Calculated properties

At the r2SCAN+rVV10 level, a shorted capacitor of wurtzite Al0.75Sc0.25N (0001) between Zr-ended ZrN(111) electrodes (8 cation planes thick, ordered alloy with zigzag chains of the rarer cation, rock-salt ZrN strained to fit the film, abrupt single-domain model) (remark: not checked against measurements) shows an out-of-plane strain in the film's middle (relative to the bulk at the same in-plane lattice) of 0.5 % and a mean out-of-plane polar cation-anion offset in the bulk of 0.55 Å.
According to RPBE-D3//r2SCAN+rVV10, Si(100)-(2×1) with one F on each dimer atom and adsorbed ClF3 (coverage 0.85 per nm², reacted: split into Cl (on Si) and 3 × F (on Si), 3 Cl-F bonds opened) (remark: not checked against measurements; other products may be lower) has a reactive adsorption energy from the gas (negative if exothermic) of -10.28 eV.